Simulation summary

Within r2SCAN, MgNbN2 [R-3m] is found to have a total magnetic moment per atom of 0.00 μB/atom.